aqueous reaction in which the HO2⁻ anion oxidizes the silicon–germanium bond of the SiGe model cluster SiF3-Ge(SiH3)3, pathway other than the lowest located, oxidation via two or more elementary steps, 3 additional waters treated explicitly, 1 molar etchant; PBE0-D3(BJ)/SMD//B3LYP-D4 (remark: this method missed its lab check; ωB97M-V's barriers for Ge and SiGe are far above those from measured etch rates); ΔG‡ at 25 °C (maximum rise in G from the reactants or any prior minimum): 23.8 kJ/mol
aqueous reaction Si(NH2)(OH)2-NHSiH3 + F⁻ + NH4⁺ (Si–N cleavage, silicon nitride cluster model), extra explicit H2O: 3, etchant: 1 mol/L, preassociated, mechanism: associative, path: alternative to lowest found; PBE0-D3(BJ)/SMD//B3LYP-D4 (remark: this method missed its lab check; ωB97M-V's Si-N barriers are far below those from measured etch rates); ΔG‡ at 25 °C (maximum rise in G from the reactants or any prior minimum): 65.4 kJ/mol
Al–As bond oxidation in AlCl2(H2O)-AsH2 (AlAs cluster model) by aqueous Br2, explicit solvation by 3 extra waters, 1 molar etchant, oxidation in more than one elementary step; ωB97M-V/C-PCM//B3LYP-D4 (remark: this method missed its lab check; rough, as its top isn't a saddle; the metal has fewer neighbors than in many solids, so may react far more easily than its film; the metal may hold too few waters; ωB97M-V's barriers on metals are below measured ones); ΔG‡ at 25 °C (maximum rise in G from the reactants or any prior minimum): 12.0 kJ/mol; base-10 logarithm of the per-bond Eyring rate in s⁻¹ at 25 °C and an etchant concentration of 1 mol L⁻¹: 10.7
aqueous-phase H2O2/HCl oxidation of the Si–Si bond in a SiH(OH)2-SiH3 cluster representing silicon, multi-step oxidation pathway, 3 extra explicit waters, 1 mol L⁻¹ pre-associated etchant; r²SCAN-D4/SMD//B3LYP-D4 (remark: this method missed its lab check); ΔG‡ at 25 °C (maximum rise in G from the reactants or any prior minimum): 46.8 kJ/mol; log10 of the reaction rate per bond in 1/s from the Eyring equation at 25 °C with the preassociated etchant complex at 1 M: 4.6
aqueous-phase H2O2/HF oxidation of the Si–Si bond in a SiH(SiH3)(OH)-SiH3 cluster representing silicon, 3 further explicit H2O molecules, [etchant] 1 M, preassociated, alternative path, multistep oxidation pathway; DLPNO-CCSD(T)/CBS//B3LYP-D4 plus ωB97M-V/SMD solvation (remark: this method missed its lab check); ΔG‡ at 25 °C (maximum rise in G from the reactants or any prior minimum): 107.6 kJ/mol
cleavage of the Si–Ge bond by aqueous F⁻ in the SiH2(GeH3)-GeH3 cluster model of SiGe, no added explicit waters, c(etchant) = 1 mol dm⁻³, via an associative pathway; ωB97M-V/SMD//B3LYP-D4 (remark: this method missed its lab check; rough, as its top isn't a saddle; with so few waters the barrier may be far off; ωB97M-V's barriers for Ge and SiGe are far above those from measured etch rates); ΔG‡ at 25 °C (maximum rise in G from the reactants or any prior minimum): 24.5 kJ/mol; base-10 logarithm of the per-bond Eyring rate in s⁻¹ at 25 °C and an etchant concentration of 1 mol L⁻¹: 8.5
aqueous Zr-O scission with HF as the etching species (Zr(OH)2F-OZr(OH)3 cluster for ZrO2), 3 additional explicit water molecules, 1 M etchant, pathway in which the metal first binds the incoming group; ωB97M-V/SMD//B3LYP-D4 (remark: this method missed its lab check; the metal has fewer neighbors than in many solids, so may react far more easily than its film; the metal may hold too few waters; ωB97M-V's barriers on metals are below measured ones; forms with a further bridge, which can be much lower, were left out); ΔG‡ at 25 °C (maximum rise in G from the reactants or any prior minimum): 59.6 kJ/mol; base-10 logarithm of the per-bond Eyring rate in s⁻¹ at 25 °C and an etchant concentration of 1 mol L⁻¹: 2.4
HF-facilitated splitting of the Si–N linkage of Si(OH)3-NHSiH3 (a molecular model of silicon nitride) by water in aqueous media, associative attack at 1 molar etchant, with 3 more water molecules included explicitly; ωB97M-V/SMD//B3LYP-D4 (remark: this method missed its lab check; another of the molecules may react from a side branch more easily; ωB97M-V's Si-N barriers are far below those from measured etch rates); ΔG‡ at 25 °C (maximum rise in G from the reactants or any prior minimum): 49.4 kJ/mol; base-10 logarithm of the per-bond Eyring rate in s⁻¹ at 25 °C and an etchant concentration of 1 mol L⁻¹: 4.1
aqueous cleavage of the Si-Si bond of SiH(OSiH3)(SiH3)-SiH3 (a cluster model of silicon's native oxide) by HF2⁻ with NH4⁺, 1 M pre-complexed etchant, +3 explicit H2O, associative route; PBE0-D3(BJ)/SMD//B3LYP-D4 (remark: this method missed its lab check; B3LYP-D4 and ωB97M-V disagree, so the saddle may be misplaced); ΔG‡ at 25 °C (maximum rise in G from the reactants or any prior minimum): 86.5 kJ/mol; log10 of the reaction rate per bond in 1/s from the Eyring equation at 25 °C with the preassociated etchant complex at 1 M: -2.4
Si-N bond breaking by aqueous NH4⁺/HF2⁻ etchant in the Si nitride model cluster Si(OH)2F-NHSiH3, 1 M pre-complexed etchant, +3 explicit H2O, associative route; r²SCAN-D4/SMD//B3LYP-D4 (remark: this method missed its lab check; ωB97M-V's Si-N barriers are far below those from measured etch rates); ΔG‡ at 25 °C (maximum rise in G from the reactants or any prior minimum): 31.4 kJ/mol; log10 of the reaction rate per bond in 1/s from the Eyring equation at 25 °C with the preassociated etchant complex at 1 M: 7.3
Si–N bond-breaking reaction between H2F3⁻ and a cluster mimicking silicon nitride (SiF3-NHSiH3) under aqueous conditions, 3 additional explicit water molecules, 1 M etchant, associative mechanism, second alternative to the lowest pathway found; r²SCAN-D4/SMD//B3LYP-D4 (remark: this method missed its lab check; rough, as a constrained structure stands in for a saddle; ωB97M-V's Si-N barriers are far below those from measured etch rates); ΔG‡ at 25 °C (maximum rise in G from the reactants or any prior minimum): 36.0 kJ/mol
neutral Si–N bond hydrolysis in Si(OH)3–N(CH3)SiH3 (SiCN cluster model) in water, alternative associative route rather than the lowest found, in neat water with 3 additional explicit waters; ωB97M-V/SMD//B3LYP-D4 (remark: this method missed its lab check; ωB97M-V's Si-N barriers are far below those from measured etch rates); ΔG‡ at 25 °C (maximum rise in G from the reactants or any prior minimum): 86.2 kJ/mol
aqueous-phase H2O2/HF oxidation of the Si–Si bond in a SiH(OH)2-SiH3 cluster representing silicon, multi-step oxidation pathway, 3 extra explicit waters, 1 mol L⁻¹ pre-associated etchant; ωB97M-V/C-PCM//B3LYP-D4 (remark: this method missed its lab check); ΔG‡ at 25 °C (maximum rise in G from the reactants or any prior minimum): 93.6 kJ/mol; log10 of the reaction rate per bond in 1/s from the Eyring equation at 25 °C with the preassociated etchant complex at 1 M: -3.6
aqueous oxidation of the Ge-H bond of GeH2(SiH3)-H (a SiGe cluster model) by peracetic acid with HF, extra explicit H2O: 3, etchant: 1 M and preassociated, oxidation: single-step; r²SCAN-D4/SMD//B3LYP-D4 (remark: this method missed its lab check; B3LYP-D4 and ωB97M-V disagree, so the saddle may be misplaced; ωB97M-V's barriers for Ge and SiGe are far above those from measured etch rates); ΔG‡ at 25 °C (maximum rise in G from the reactants or any prior minimum): 68.5 kJ/mol; log10 of the reaction rate per bond in 1/s from the Eyring equation at 25 °C with the preassociated etchant complex at 1 M: 0.8
the aqueous cleavage of the Sn-O bond of Sn(OH)2F-OSn(OH)3 (a cluster model of SnO2) by HF, 3 further explicit waters, etchant at 1 mol/L, a path on which the metal first binds the new group; ωB97M-V/C-PCM//B3LYP-D4 (remark: this method missed its lab check; the metal has fewer neighbors than in many solids, so may react far more easily than its film; the metal may hold too few waters; ωB97M-V's barriers on metals are below measured ones; forms with a further bridge, which can be much lower, were left out); ΔG‡ at 25 °C (maximum rise in G from the reactants or any prior minimum): 56.8 kJ/mol; base-10 logarithm of the per-bond Eyring rate in s⁻¹ at 25 °C and an etchant concentration of 1 mol L⁻¹: 2.8
Si–N scission by H3PO4(aq) at Si(NH2)2-NH in cyclo-Si(NH2)2NH(SiH2NH)3 (Si3N4 cluster model), associative attack at 1 molar etchant, with 3 more water molecules included explicitly; ωB97M-V/C-PCM//B3LYP-D4 (remark: this method missed its lab check; ωB97M-V's Si-N barriers are far below those from measured etch rates); ΔG‡ at 25 °C (maximum rise in G from the reactants or any prior minimum): 37.2 kJ/mol; base-10 logarithm of the per-bond Eyring rate in s⁻¹ at 25 °C and an etchant concentration of 1 mol L⁻¹: 6.3
Si–O scission in SiO2 by F⁻(aq) with NH4⁺(aq) (cluster model: Si(OSiH3)(OH)F-OSiH3), extra explicit H2O: 3, etchant: 1 mol/L, preassociated, mechanism: associative, path: alternative to lowest found; PBE0-D3(BJ)/SMD//B3LYP-D4 (remark: this method missed its lab check); ΔG‡ at 25 °C (maximum rise in G from the reactants or any prior minimum): 67.0 kJ/mol
aqueous-phase reaction of Si(OH)3-OH with F⁻ that breaks the Si–O bond, 6 added explicit waters, c(etchant) = 1 mol/L, associative path instead of the lowest path located; PBE0-D3(BJ)/SMD//B3LYP-D4 (remark: this method missed its lab check); ΔG‡ at 25 °C (maximum rise in G from the reactants or any prior minimum): 70.3 kJ/mol
reaction in which H2O2 keeps its own O–O bond while splitting the Ga–O bond of Ga(OH)2(H2O)–OSi(OH)3 (a cluster model of gallium silicate) in water, 3 additional explicit water molecules, 1 M etchant, pathway in which the metal first binds the incoming group; ωB97M-V/C-PCM//B3LYP-D4 (remark: this method missed its lab check; the metal has fewer neighbors than in many solids, so may react far more easily than its film; the metal may hold too few waters; ωB97M-V's barriers on metals are below measured ones; forms with a further bridge, which can be much lower, were left out); ΔG‡ at 25 °C (maximum rise in G from the reactants or any prior minimum): 40.4 kJ/mol; base-10 logarithm of the per-bond Eyring rate in s⁻¹ at 25 °C and an etchant concentration of 1 mol L⁻¹: 5.7
the aqueous cleavage of the Si-C bond of Si(OSiH3)(OH)2-CH3 (a cluster model of a low-k organosilicate) by H3PO4, 3 further explicit waters, etchant at 1 mol/L, an alternative to the lowest path found, dissociative path; ωB97M-V/C-PCM//B3LYP-D4 (remark: this method missed its lab check; rough, as a constrained structure stands in for a saddle); ΔG‡ at 25 °C (maximum rise in G from the reactants or any prior minimum): 184.8 kJ/mol
wet hydrolysis step breaking the Si–C bond of SiF3–CH2OH, a low-k film cluster model with or without prior plasma exposure, in neat water with 3 additional explicit waters, associative route; PBE0-D3(BJ)/SMD//B3LYP-D4 (remark: this method missed its lab check); ΔG‡ at 25 °C (maximum rise in G from the reactants or any prior minimum): 125.9 kJ/mol; log₁₀(k_TST/s⁻¹) per bond (pure H₂O, 25 °C): -9.3
Si–N bond cleavage by H3PO4 together with H3O⁺ in the silicon nitride cluster model Si(NHSiH3)2(OH)-NHSiH3 in aqueous solution, 1 M pre-complexed etchant, +3 explicit H2O, associative route; r²SCAN-D4/SMD//B3LYP-D4 (remark: this method missed its lab check; ωB97M-V's Si-N barriers are far below those from measured etch rates); ΔG‡ at 25 °C (maximum rise in G from the reactants or any prior minimum): 49.9 kJ/mol; log10 of the reaction rate per bond in 1/s from the Eyring equation at 25 °C with the preassociated etchant complex at 1 M: 4.1
aqueous cleavage of the Sn-O bond of Sn(OH)3-OIn(OH)2(H2O) (a cluster model of an oxide of In, Ga, Zn or Sn, such as IGZO or ITO) by water, pure-water hydrolysis, 3 explicit water molecules added; PBE0-D3(BJ)/SMD//B3LYP-D4 (remark: this method missed its lab check; the metal has fewer neighbors than in many solids, so may react far more easily than its film; the metal may hold too few waters; ωB97M-V's barriers on metals are below measured ones; forms with a further bridge, which can be much lower, were left out); ΔG‡ at 25 °C (maximum rise in G from the reactants or any prior minimum): 47.3 kJ/mol; log₁₀(k_TST/s⁻¹) per bond (pure H₂O, 25 °C): 4.5
Ge-N scission by HF at an oxidized Ge nitride surface (aqueous, cluster model GeF3-NHGe(OH)3), 3 added explicit waters, c(etchant) = 1 mol/L, associative path instead of the lowest path located; PBE0-D3(BJ)/SMD//B3LYP-D4 (remark: this method missed its lab check); ΔG‡ at 25 °C (maximum rise in G from the reactants or any prior minimum): 51.3 kJ/mol
reaction in which H2O2 oxidizes the Si-Si bond of the silicon model cluster SiH2(SiH3)-SiH3 in water, pathway other than the lowest located, oxidation via two or more elementary steps, 2 additional waters treated explicitly, 1 molar etchant; PBE0-D3(BJ)/SMD//B3LYP-D4 (remark: this method missed its lab check; a structure keeps a stray imaginary mode); ΔG‡ at 25 °C (maximum rise in G from the reactants or any prior minimum): 122.2 kJ/mol
aqueous Si-O scission with H3PO4 as the etching species (Si(OH)2F-OSi(OH)3 cluster for SiO2), associative attack at 1 molar etchant, with 6 more water molecules included explicitly; r²SCAN-D4/SMD//B3LYP-D4 (remark: this method missed its lab check); ΔG‡ at 25 °C (maximum rise in G from the reactants or any prior minimum): 55.4 kJ/mol; base-10 logarithm of the per-bond Eyring rate in s⁻¹ at 25 °C and an etchant concentration of 1 mol L⁻¹: 3.1
SiF3-CH2Cl cluster (modelling a low-k film, as deposited or after a plasma) undergoing Si-C bond cleavage by OH⁻ in water, associative attack at 1 molar etchant, with 3 more water molecules included explicitly; DLPNO-CCSD(T)/CBS//B3LYP-D4 plus ωB97M-V/SMD solvation (remark: this method missed its lab check); ΔG‡ at 25 °C (maximum rise in G from the reactants or any prior minimum): 134.5 kJ/mol; base-10 logarithm of the per-bond Eyring rate in s⁻¹ at 25 °C and an etchant concentration of 1 mol L⁻¹: -10.8
attack of OH⁻, accompanied by N(CH3)4⁺, that cleaves the Si–Ge bond of SiH(OH)2-GeH3 (a molecular model of SiGe) in water, 1 M pre-complexed etchant, +3 explicit H2O, associative route; LC-ωPBE-D3(BJ)/SMD//B3LYP-D4 (remark: this method missed its lab check; ωB97M-V's barriers for Ge and SiGe are far above those from measured etch rates); ΔG‡ at 25 °C (maximum rise in G from the reactants or any prior minimum): 45.1 kJ/mol; log10 of the reaction rate per bond in 1/s from the Eyring equation at 25 °C with the preassociated etchant complex at 1 M: 4.9
aqueous In-As scission with HF as the etching species (In(OH)2(H2O)-AsH2 cluster for InAs), no explicit water beyond the model, etchant concentration 1 mol·L⁻¹, initial binding of the new group at the metal; DLPNO-CCSD(T)/CBS//B3LYP-D4 plus ωB97M-V/SMD solvation (remark: this method missed its lab check; the metal has fewer neighbors than in many solids, so may react far more easily than its film; the metal may hold too few waters; ωB97M-V's barriers on metals are below measured ones); activation free energy at 25 °C (largest rise from the reactants or any earlier minimum, on or off the pathway): 124.3 kJ/mol; base-10 logarithm of the per-bond Eyring rate in s⁻¹ at 25 °C and an etchant concentration of 1 mol L⁻¹: -9.0
reaction Si(OH)3-SiH2SiH3 + HF (Si-Si cleavage, aqueous, Si cluster model), associative attack at 1 molar etchant, with 3 more water molecules included explicitly; LC-ωPBE-D3(BJ)/SMD//B3LYP-D4 (remark: this method missed its lab check); ΔG‡ at 25 °C (maximum rise in G from the reactants or any prior minimum): 84.9 kJ/mol; base-10 logarithm of the per-bond Eyring rate in s⁻¹ at 25 °C and an etchant concentration of 1 mol L⁻¹: -2.1
OH⁻-induced rupture of the Si–F bond of Si(OH)3-F in aqueous media, 4 added explicit waters, c(etchant) = 1 mol/L, associative path instead of the lowest path located; r²SCAN-D4/SMD//B3LYP-D4 (remark: this method missed its lab check); ΔG‡ at 25 °C (maximum rise in G from the reactants or any prior minimum): 51.2 kJ/mol
aqueous oxidation of the Ge-H bond of GeH2(SiH3)-H (a SiGe cluster model) by H2O2 with NH3, extra explicit H2O: 3, etchant: 1 M and preassociated, oxidation: single-step; PBE0-D3(BJ)/SMD//B3LYP-D4 (remark: this method missed its lab check; B3LYP-D4 and ωB97M-V disagree, so the saddle may be misplaced; ωB97M-V's barriers for Ge and SiGe are far above those from measured etch rates); ΔG‡ at 25 °C (maximum rise in G from the reactants or any prior minimum): 132.9 kJ/mol; log10 of the reaction rate per bond in 1/s from the Eyring equation at 25 °C with the preassociated etchant complex at 1 M: -10.5